The (110) surface of pyrite-type ruthenium disulfide (Pa-3) (film thickness 7.9 Å) was studied in HSE06@PBE, where its calculated smallest valence-to-conduction band gap at the same k-point equals 0.617 eV. As measured, bulk RuS2 (Pa-3) has a smallest direct gap of 1.85 eV.

The (100) surface of tetragonal PbSnSe2 (P4/nmm) (film thickness 4.4 Å) was studied in MS0, where its calculated smallest valence-to-conduction band gap at the same k-point equals 1.574 eV.

Within HISS, monoclinic NaScGe2O6 (C2/c) is found to have a calculated smallest valence-to-conduction band gap at the same k-point of 6.766 eV.

Within WC, tetragonal ordered Rb0.5Li0.5Br (P4/nmm) is found to have a calculated smallest valence-to-conduction band gap at the same k-point of 4.175 eV.

The (010) surface of orthorhombic Cd2HgS2Se (Imm2) (film thickness 4.2 Å) was studied in HSE06, where its calculated smallest valence-to-conduction band gap at the same k-point equals 2.419 eV.

A sheet of Hg4TeSO8 (P2) (1 layer) was studied in HSE06@PBE, where its calculated smallest valence-to-conduction band gap at the same k-point equals 3.849 eV.

The (010) surface of InGa4Sb5 (Imm2) (10.9 Å film) was studied in r2SCAN, where its calculated smallest valence-to-conduction band gap at the same k-point equals 0.848 eV.

Within HISS, the (110) surface of Cd2SSe (I41/amd) (7.8 Å film) is found to have a calculated smallest valence-to-conduction band gap at the same k-point of 1.341 eV.

Within HISS, orthorhombic GaB4As5 (Imm2) is found to have a calculated smallest valence-to-conduction band gap at the same k-point of 1.492 eV.

Within HSE06, orthorhombic CsBeF3 (P212121) is found to have a calculated smallest valence-to-conduction band gap at the same k-point of 9.005 eV.

Within r2SCAN, the (100) surface of tetragonal Al2BP2As (I-4m2) (film thickness 3.6 Å) is found to have a calculated smallest valence-to-conduction band gap at the same k-point of 1.929 eV.

The (100) surface of tetragonal ordered ZnS0.4Te0.6 (I-4m2) (film thickness 8.2 Å) was studied in HSE06, where its calculated smallest valence-to-conduction band gap at the same k-point equals 2.380 eV.

The (100) surface of tetragonal Li2MgTiO4 (I-4m2) (film thickness 6.0 Å) was studied in HSEsol, where its calculated smallest valence-to-conduction band gap at the same k-point equals 3.577 eV.

Within HSE06, the (010) surface of monoclinic La6PAs5 (C2/m) (film thickness 12.9 Å) is found to have a calculated smallest valence-to-conduction band gap at the same k-point of 0.571 eV.

Within r2SCAN+D3(BJ), monoclinic USb2O6 (C2/m) is found to have a calculated smallest valence-to-conduction band gap at the same k-point of 1.427 eV.

Within r2SCAN+D3(BJ)-ATM+SOC, a two-dimensional crystal of monoclinic SnPtS2Se2 (Cm) (4 ML) (remark: doubtful: the gap is so narrow that the bands may be crossed or inverted) is found to have a calculated smallest valence-to-conduction band gap at the same k-point of 0.624 eV.

The (001) surface of WTiO4 (P21) (5.1 Å film) was studied in HSE06, where its calculated smallest valence-to-conduction band gap at the same k-point equals 1.361 eV.

Within HSE06, the (001) surface of cubic NiSeS (P213) (film thickness 5.7 Å) (remark: doubtful) is found to have a calculated smallest valence-to-conduction band gap at the same k-point of 1.431 eV.

The (010) surface of monoclinic Rb3LuF6 (C2/m) (film thickness 6.6 Å) was studied in HISS, where its calculated smallest valence-to-conduction band gap at the same k-point equals 7.950 eV.

The (100) surface of tetragonal PbClI (P4/nmm) (film thickness 11.8 Å) was studied in HISS+SOC, where its calculated smallest valence-to-conduction band gap at the same k-point equals 2.839 eV.

The (001) surface of monoclinic copper diphosphide (P21/c) (film thickness 13.7 Å) was studied in HSE06+D3(BJ), where its calculated smallest valence-to-conduction band gap at the same k-point equals 0.685 eV.

The (100) surface of orthorhombic ordered Cd0.5Zn0.5O (Pna21) (film thickness 14.7 Å) was studied in HSE06, where its calculated smallest valence-to-conduction band gap at the same k-point equals 1.685 eV.

A sheet of Sn3S5Se (P31m) (1 layer) was studied in rVV10, where its calculated smallest valence-to-conduction band gap at the same k-point equals 1.511 eV.

Within HSE06+D3(BJ), a two-dimensional crystal of monoclinic Ca2HgBr6 (C2/m) (1 layer thick) is found to have a calculated smallest valence-to-conduction band gap at the same k-point of 3.513 eV and a directional harmonic mean hole mass ⟨1/mh*⟩⁻¹ of 1.026 m₀.